Simulation summary

hexagonal Mg₁₄ZrCu (space group P6̄m2, No. 187) | DFT-r2SCAN | unscreened plasma frequency 4.01 eV | Fermi-surface rms average of vF 5.92 ×10⁵ m/s | ρλ 19.7 ×10⁻¹⁶ Ω m² | ħω_p,min 2.99 eV | plasma frequency along the direction where it is highest 4.43 eV | resistivity–mean free path product along the best axis 16.9 ×10⁻¹⁶ Ω m²
Ca3Mg7Zn2 (space group R-3m) | DFT-r2SCAN | unscreened plasma frequency 4.56 eV | Fermi-surface rms average of vF 5.98 ×10⁵ m/s | ρλ 15.5 ×10⁻¹⁶ Ω m² | ħω_p,min 4.32 eV | plasma frequency along the direction where it is highest 5.02 eV | resistivity–mean free path product along the best axis 13.7 ×10⁻¹⁶ Ω m²
tetragonal YNi₄Sn₂ (space group I4/mcm, No. 140) | DFT-r2SCAN | unscreened plasma frequency 3.64 eV | Fermi-surface rms average of vF 3.71 ×10⁵ m/s | ρλ 14.3 ×10⁻¹⁶ Ω m² | ħω_p,min 3.20 eV | plasma frequency along the direction where it is highest 4.39 eV | resistivity–mean free path product along the best axis 10.3 ×10⁻¹⁶ Ω m²
CrMnNi14 (space group P4/mmm) | DFT-r2SCAN | unscreened plasma frequency 3.52 eV | Fermi-surface rms average of vF 1.98 ×10⁵ m/s | ρλ 9.89 ×10⁻¹⁶ Ω m² | ħω_p,min 3.24 eV | plasma frequency along the direction where it is highest 3.65 eV | resistivity–mean free path product along the best axis 9.34 ×10⁻¹⁶ Ω m²
monoclinic Pd₆Au₂Bi (space group C2/m, No. 12) | DFT-r2SCAN | unscreened plasma frequency 3.52 eV | Fermi-surface rms average of vF 4.18 ×10⁵ m/s | ρλ 18.6 ×10⁻¹⁶ Ω m² | ħω_p,min 3.23 eV | plasma frequency along the direction where it is highest 3.90 eV | resistivity–mean free path product along the best axis 15.7 ×10⁻¹⁶ Ω m²
tetragonal Hf₅FeSb₂ (space group I4/mcm, No. 140) | DFT-r2SCAN | unscreened plasma frequency 2.64 eV | Fermi-surface rms average of vF 2.70 ×10⁵ m/s | ρλ 20.9 ×10⁻¹⁶ Ω m² | ħω_p,min 2.06 eV | plasma frequency along the direction where it is highest 3.53 eV | resistivity–mean free path product along the best axis 12.4 ×10⁻¹⁶ Ω m²
orthorhombic Ba₃In₄ (space group Immm, No. 71) | DFT-r2SCAN | unscreened plasma frequency 0.74 eV | Fermi-surface rms average of vF 2.60 ×10⁵ m/s | ρλ 257 ×10⁻¹⁶ Ω m² | ħω_p,min 0.47 eV | plasma frequency along the direction where it is highest 0.96 eV | resistivity–mean free path product along the best axis 173 ×10⁻¹⁶ Ω m²
TiCuAs2 (space group P4/nmm) | DFT-r2SCAN | unscreened plasma frequency 3.81 eV | Fermi-surface rms average of vF 4.28 ×10⁵ m/s | ρλ 16.2 ×10⁻¹⁶ Ω m² | ħω_p,min 2.34 eV | plasma frequency along the direction where it is highest 4.37 eV | resistivity–mean free path product along the best axis 12.5 ×10⁻¹⁶ Ω m²